At the DFT-HSE06 level, substitutional Ti on the B site in c-BN (total magnetic moment 0 μB for q = +1 and 1 μB for q = 0) (remark: such values missed their lab check) shows a relaxation energy (charge +1, from the geometry of charge 0) of 0.51 eV, a Huang Rhys factor (charge +1, from the geometry of charge 0) of 4.2, an effective phonon energy (charge +1, along the +1/0 configuration coordinate) of 110 meV, a relaxation energy (charge 0, from the geometry of charge +1) of 0.53 eV, a Huang Rhys factor (charge 0, from the geometry of charge +1) of 4.3 and an effective phonon energy (charge 0, along the +1/0 configuration coordinate) of 112 meV.
At the PBE0-D3(BJ)/SMD//B3LYP-D4 level, the cleavage of the Al–O bond by H2O2 (O–O bond retained) in water for the Al(OH)2(H2O)-OAl(OH)2(H2O) cluster model of Al2O3 (microsolvated by 3 extra waters, 1 mol/L etchant, metal binds the entering ligand first) (remark: this method missed its lab check; the metal has fewer neighbors than in many solids, so may react far more easily than its film; the metal may hold too few waters; ωB97M-V's barriers on metals are below measured ones; forms with a further bridge, which can be much lower, were left out) shows a Gibbs energy barrier at 25 °C (largest rise from the reactants or any minimum reached first) of 50.5 kJ/mol and a log10 of the Eyring rate per bond in s⁻¹ (25 °C, 1 mol/L of etchant) of 3.9.
According to r2SCAN+rVV10, mono-H-terminated Ge(100)-(2×1) (one H bonded to each dimer atom) following adsorption of 3.1 HCl per nm² (1.28 nm² surface cell) (remark: a rebuilt layer, which a real surface needn't reach; from a provisional projection) has a mean ICOHP of the intact back bonds to Ge before the modification (lifted surface Ge bonded to 2 Cl of the added atoms) of -4.79 eV and a mean ICOHP of the intact back bonds to Ge after the modification (lifted surface Ge bonded to 2 Cl of the added atoms) of -5.32 eV.
At the DD-PBE0 on HSE06 geometries level, a complex of substitutional W on the Hf site and the Zr vacancy in ordered Hf0.5Zr0.5O2 in Pc (polar orthorhombic phase, Hf and Zr in alternate (001) planes, charge -3, spin 1/2, about C1 symmetry, nucleus: O with 1 W at 1.94 Å, 1 Zr at 2.21 Å and 1 Hf at 2.24 Å, 1.94 Å from the atom with the most spin) shows an isotropic ¹⁷O hyperfine coupling a of 0.32 MHz, an axial ¹⁷O hyperfine coupling b (A∥ = a + 2b) of -9.01 MHz, a quadrupole coupling eQVzz/h of ¹⁷O of 3.10 MHz and a net spin on the atom (in its Voronoi cell) of 0.064 electrons.
At the harmonic transition-state theory on r2SCAN+rVV10//rev-vdW-DF2 level, dissociation of adsorbed Zr(C2H5)Br3 into adsorbed ZrBr3 and C2H5 on the Al-terminated (110) surface of D0₂₃ ZrAl3 (remark: the same calculation in rev-vdW-DF2 missed its lab check on barriers) shows a log10 of the forward rate constant in s⁻¹ (200 °C) of 7.6, a log10 of the forward rate constant in s⁻¹ (300 °C) of 8.7, a log10 of the forward rate constant in s⁻¹ (400 °C) of 9.5 and a log10 of the backward rate constant in s⁻¹ (300 °C, per site at unit coverages) of 11.6.
According to HISS, substitutional Pt on the Zr site in monoclinic ZrO2 (spin magnetic moments of 1 and 0 μB in charge states -3 and -4, respectively, metastable in charge state -4) (remark: one charge is never the lowest (negative U); it has rearranged away from the named sites; a lower electronic state was found; the host also self-traps holes; such barriers missed their lab check, and real ones can be far lower) has a Marcus capture barrier (hole capture at charge -4) of 2.14 eV.
According to DFT-r2SCAN, In on Hf's site near the interface of amorphous HfO2 on amorphous In3GaZn2O8 (0.7 Å into the amorphous HfO2 from interface 2, at a site bonded to 8 O) (remark: one site in one model; a metastable level in HSE06; the glass itself may hold the carrier; the same calculation in HSE06 missed its lab check) has a transition level above valence band of amorphous In3GaZn2O8 (0/-1) of 0.27 eV.
According to RPBE//rev-vdW-DF2, the reaction Al(N(CH3)2)3* → Al(N(CH3)2)2* + N(CH3)2* on Al-terminated θ-CuAl2(001) precovered with 6.6 I per nm² (surface cell area 1.83 nm²) (remark: the surface itself rearranges; only an estimate, as no saddle converged; further bonds break past the saddle; the reactant is unbound in this method, so this means little) has an activation barrier from the adsorbed reactant of 4.35 eV.
At the DFT-HSE06 level, a complex of a substitutional Au dopant and a substitutional Sb dopant in diamond cubic Si in Fd-3m (charge 0, spin 1, about C3v symmetry, nucleus: Si with 4 Si at 2.36 Å, 5.9 Å from the atom with the most spin, mean of 6 alike) (remark: the ground state is unsure; the isotropic part lacks core polarization) shows an isotropic ²⁹Si hyperfine coupling a of -11.8 MHz and an axial ²⁹Si hyperfine coupling b (A∥ = a + 2b) of -2.26 MHz.
At the transition-state theory on rev-vdW-DF2//r2SCAN+rVV10 level, the ligand transfer F* + SiCl4 → Cl* + SiFCl3, which hands Cl to the added Zr atom (originally bonded to 6 F; already with 2 Cl in place of as many F) on β-ZrF4(100) + 1 ZrF4 unit (1.54 nm² surface cell) (remark: r2SCAN+rVV10 missed its lab check on barriers) shows a log10 of the rate of crossing the barrier in s⁻¹ (from the gas at 1 Torr, per free site, 150 °C) of -5.9, a log10 of the rate of crossing the barrier in s⁻¹ (from the gas at 1 Torr, per free site, 250 °C) of -4.7, a log10 of the rate of crossing the barrier in s⁻¹ (from the gas at 1 Torr, per free site, 350 °C) of -3.9, a log10 of the rate constant of crossing the barrier in s⁻¹ (from the adsorbed state, 150 °C) of 1.7, a log10 of the rate constant of crossing the barrier in s⁻¹ (from the adsorbed state, 250 °C) of 3.6 and a log10 of the rate constant of crossing the barrier in s⁻¹ (from the adsorbed state, 350 °C) of 4.8.
At the DFT-r2SCAN level, TiAl in P4/mmm (L10 structure, in shear on (111) along [1-10], other stresses relaxed) (remark: run without spin, though a magnetic state lies lower at the highest stress) shows a strain normal to the plane (at 1.4% shear strain) of 0.0 %, a strain normal to the plane (at 3.5% shear strain) of 0.0 %, a strain normal to the plane (at 7% shear strain) of 0.1 %, a strain normal to the plane (at 10.5% shear strain) of 0.3 %, a strain normal to the plane (at 14% shear strain) of 0.5 % and a strain normal to the plane (at 17.5% shear strain) of 0.8 %.
According to r2SCAN ΔSCF on r2SCAN+rVV10 geometries, a C atom (in C10H14IrO4; bonded to O and 2 C; one of 4 alike) of the adsorbed product of the step O-H* + Ir(acac)3 → O-Ir(acac)2* + Hacac on hydroxylated (-111) surface of monoclinic HfO2 with 2.3 terminal and 2.3 bridging OH groups per nm² (areal coverage of 0.76 per square nanometer) (remark: not checked against measurements; the product may have lower forms) has an initial-state part of the C 1s shift (relative to C bonded to O and 2 C in gaseous Ir(acac)3) of 0.98 eV.
At the transition-state theory on PBEsol with r2SCAN+rVV10's prefactor level, an isolated Al adatom at a close-packed step edge of Ag(100) (remark: the same calculation in r2SCAN+rVV10 missed its lab check on barriers) shows a rate per path of hopping on the terrace (25 °C) of 36 s⁻¹, a rate per path of hopping on the terrace (100 °C) of 6600 s⁻¹, a rate per path of hopping on the terrace (250 °C) of 2.5e+06 s⁻¹ and a rate per path of hopping on the terrace (400 °C) of 6.7e+07 s⁻¹.
At the DFT-r2SCAN level, BAs:C (F-43m, [C] = 1.1×10²¹ cm⁻³, 3.12% of the B sublattice) (periodic dopants in charge state q = 0, undoped lattice parameters from r2SCAN) (remark: the same calculation in HSE06 missed its lab check) shows a change from spin-orbit coupling in the optical effective mass (undoped host with as many electrons in rigid bands) of 0.0 %.
At the ωB97M-V//ωB97X-D3(BJ) level, the gas-phase dissociation TeCl(NEt2)⁺ → TeCl⁺ + NEt2 (remark: not checked against measurements; the ion is at best metastable) shows a dissociation energy at 0 K of 3.13 eV.
According to CCSD(T)//ωB97X-D3(BJ), the gas-phase dissociative ionization e⁻ + TaF4(SMe) → TaF3(SMe)⁺ + F + 2 e⁻ (remark: not checked against measurements) has a thermochemical threshold energy at 0 K of 12.95 eV.
At the r2SCAN+rVV10 level, 2-atom Re nucleus on an Ir(111) substrate (most favorable lying-down configuration) shows a shortest Re-Re distance within the cluster of 2.33 Å, a shortest distance to a surface Ir atom of 2.34 Å, a net Bader charge on the cluster of 0.74 e, a net Hirshfeld spin moment on the cluster of 0.0 μB and an adhesion energy against the free cluster frozen in this shape (positive if bound) of 9.30 eV.
At the r2SCAN on HSE06 geometries level, a complex of substitutional B on the C site and substitutional Mg on the Si site in 4H-SiC (4H polytype, charge 0, spin 1/2, on the hexagonal site of Si and the quasi-cubic site of C, about C1 symmetry, nucleus: B with 3 Si at 1.93 Å and 1 Mg at 2.29 Å, part of the defect, 3.6 Å from the atom with the most spin) (remark: this charge is never the stable one) shows a quadrupole coupling eQVzz/h of ¹¹B of 5.13 MHz and a net spin on the atom (in its Voronoi cell) of 0.019 electrons.
According to r2SCAN+rVV10, the band of the Si-O stretch of O bonded to Hf and Si (mixed with the Hf-O stretch of O bonded to Hf and Si; one mode per cell) at the reacting site after the step O-HfBr3* + H2S → O-HfBr2(SH)* + HBr (earlier: HfBr4 binds at O-H and loses Br as HBr) on Q³ α-cristobalite SiO2(101) surface (4.9 SiOH nm⁻²) (cell area 1.6 nm²) (remark: such values missed their lab check in r2SCAN+rVV10; the product may have lower forms) has a harmonic wavenumber of 1028 cm-1 and a harmonic wavenumber with D in place of H of 1030 cm-1.
According to r2SCAN molecular dynamics, the recoil ejection of Cl from the surface of Cl-modified Cu(110) (5.6 Cl nm⁻² added to the bare surface) (outermost Cl atom with 2 Cl-Cu bonds to the surface, 4.052 eV recoil along the outward surface normal, 0.72 nm² cell, 0 K, single trajectory) has a force pulling the Cl back (at 13.05 fs) of 2.22 eV/Å, a force pulling the Cl back (at 24.71 fs) of 2.02 eV/Å, a force pulling the Cl back (at 42.17 fs) of 1.33 eV/Å, a force pulling the Cl back (at 64.97 fs) of 0.77 eV/Å and a force pulling the Cl back (at 87.19 fs) of 0.34 eV/Å.
According to RPBE, S diffusion along the coincidence interface of Cu(111) with Al-terminated wurtzite AlN(0001) (commensurate 13:9 interface supercell, rotated 13.9°, AlN strained -2.2%/-2.2%) (remark: the same calculation in r2SCAN missed its lab check; an idealized interface) has an energy of the substitutional S above the most stable state of S there of 0.00 eV, an energy of the pair of substitutional S and a vacancy on Cu sites above the most stable state of S there of 0.64 eV and an energy of the S interstitial or interstitialcy above the most stable state of S there of 1.11 eV.
At the r2SCAN+rVV10//rev-vdW-DF2 level, the elementary step *CH3C(CH3)NCH → *CH3C(CH2)NCH + *H on the Ni/Si-terminated (010) facet of NiSi in the cell setting with b < a < c (remark: the same calculation in rev-vdW-DF2 missed its lab check) shows an activation barrier from the adsorbed reactant of 0.91 eV.
According to binary-encounter-Bethe (BEB) theory on G0W0 levels//ωB97X-D3(BJ), gaseous Pt(CO)2(NH3) (name: amminedicarbonylplatinum) (remark: not checked against measurements) has a peak total electron-impact ionization cross section of 17.4 Å² and an electron energy at the peak of the ionization cross section of 79 eV.
At the r2SCAN+rVV10 level, a short-circuited Mo(110)/wurtzite Al0.67Sc0.33N(0001)/Mo(110) capacitor (8 cation planes thick, ordered alloy with zigzag chains of the rarer cation, bcc Mo strained to fit the film, abrupt single-domain model, with 1 N removed and 1 O added for each outermost cation at its top interface, polarized toward the top interface) (remark: not checked against measurements) shows an out-of-plane polarization in the film's middle as a share of the bulk's of 99 %.
At the DFT-HSE06 level, Hf0.5Zr0.5O2 (polar orthorhombic Pca2₁) doped with Eu on 12.5% of the cation sublattice and charge-balanced by vacancies on 3.12% of O sites (zero external stress, random alloy modelled by one Hf14Zr14Eu4O62 SQS) shows a mean static permittivity (at fixed strain) of 24.3, a static permittivity along the long axis a (at fixed strain) of 20.5, a static permittivity along b (at fixed strain) of 24.4 and a static permittivity along the polar axis c (at fixed strain) of 28.0.
According to DFT-HSE06, substitutional Ta on the Al site in w-AlN (charge 0, spin 1, about C3v symmetry, nucleus: Al with 4 N at 1.87 to 1.92 Å, 2.88 Å from the atom with the most spin, mean of 3 alike) has a quadrupole coupling eQVzz/h of ²⁷Al of -3.50 MHz, a field-gradient asymmetry η of 0.52, a net spin on the atom (in its Voronoi cell) of 0.034 electrons, a net s spin on the atom (in its PAW sphere) of 0.002 electrons, a net p spin on the atom (in its PAW sphere) of 0.001 electrons and a net d spin on the atom (in its PAW sphere) of 0.008 electrons.
At the r2SCAN+rVV10 level, the band of the skeletal bend at N bonded to two C and two Ru (mixed with the rock of CH3 bonded to N; skeletal bend at N bonded to two C, Ru and Ti; the higher in wavenumber of 2 such; 2 modes per cell) at the reacting site after the step Ti(NMe2)4 → Ti(NMe2)3* + NMe2* on Ru(0001) (clean) (cell area 1.0 nm²) (remark: such values missed their lab check in r2SCAN+rVV10; the product may have lower forms) shows a harmonic wavenumber (intensity-weighted mean) of 524 cm-1 and a harmonic wavenumber with D in place of H of 453 cm-1.
At the DFT-r2SCAN level, an O atom (bonded to 3 Ga; 2.60 Å from the defect) at an O vacancy holding two H (charge +2; as one H on metal and a hydroxyl; the missing O was bonded to 2 In and 1 Ga; nearest metals Ga at 1.9 Å, In at 2.3 Å, In at 2.4 Å, In at 3.4 Å and Ga at 3.5 Å) in a-InGaO (In:Ga = 1:2) (remark: not checked against measurements; a learned potential made the glass; includes a lasting rearrangement of the glass; without the cell's charged background, about 0.2 eV higher per unit of positive charge; with the core hole its sign may differ) shows an initial-state O 1s binding-energy shift (relative to its element's mean in the defect-free film) of -0.17 eV and an initial-state O 1s binding-energy shift (relative to the same atom without the defect) of -0.28 eV.
According to DFT-HSE06, an O vacancy near the interface of orthorhombic HfO2(100) on amorphous SiO2 (3.0 Å into the orthorhombic HfO2 from interface 1, total charge 0, reaction: among the atoms of the O vacancy + H2, a step that breaks Hf-H and forms Hf-H and Hf-H) (remark: one path at one site in one model; a more direct path may be much lower; the start was held apart, and is no minimum; a doubtful saddle; no saddle lies above both ends; not checked against measurements) has a forward barrier of 0.00 eV.
According to DFT-r2SCAN, InSb (F-43m) with Cd on 6.25% of the In sites (9.0×10²⁰ cm⁻³) (periodic array of neutral dopants, at the undoped r2SCAN+rVV10 lattice, no spin-orbit coupling) (remark: not checked against measurements) has a Fermi level below the valence band edge (undoped host with as many holes in jellium) of 0.305 eV.
According to DFT-r2SCAN, N_O near the SiO2/Al0.25Ga0.75N polar-face interfaces (a-SiO2, 1.3 Å from interface 1 on metal-polar Al0.25Ga0.75N(0001), 1 Ga + 2 Si nearest neighbours) (remark: one site in one model; shallow levels aren't counted) has a stable charge with the Fermi level at the VBM of Al0.25Ga0.75N of 0.00 e and a stable charge with the Fermi level at the CBM of Al0.25Ga0.75N of -1 e.
According to harmonic transition-state theory on RPBE//rev-vdW-DF2, the reaction Al(EtCp)Cl2* → AlCl2* + (EtCp)* on Al/Ir-terminated IrAl(110) (remark: an adsorbate's ring lies on the surface, and has nearly left its metal) has a log10 of the forward rate constant in s⁻¹ (200 °C) of 7.8, a log10 of the forward rate constant in s⁻¹ (300 °C) of 8.9 and a log10 of the forward rate constant in s⁻¹ (400 °C) of 9.7.